DFT results

r2SCAN+rVV10 on rescaled rev-vdW-DF2 geometries run on niobium replacing one titanium atom 4.6 Å below the C54 TiSi2(131) surface terminated by silicon and titanium, axes a < b < c (remark: the same calculation in rev-vdW-DF2 missed its lab check on pure metals) finished: reaction energy ΔE for host + Nb(s) → Nb-substituted host + Ti(s) = -0.04 eV